Simulation summary

C2SiGe5 (Pm)
functional: WC
remark: doubtful: it includes the strain energy of another functional's geometry
formation energy: 0.38 eV atom⁻¹

Ca4Au3Sb (I4/mmm), neutral calcium monovacancy (VCa), 32-site supercell
functional: DFT (r2SCAN)
DOS near EF (about ±0.4 eV): 0.367 states/eV per atom

RaPo3 (P4/mbm), (100) facet, 8.2 Å thick film
functional: hybrid DFT (HSE06)
calculated minimum direct band gap: 1.439 eV

ZrTiTe3 (P2_1/m)
functional: r2SCAN+D3(BJ)-ATM
mean atomic volume: 26.7 Å³/atom